DFT results

RPBE predicts that a Mg substitutional (MgTa) in Ta in #229 (remark: the same calculation in PBEsol missed its lab check) has an isotropic elastic dipole (positive for lattice expansion) of 2.1 eV.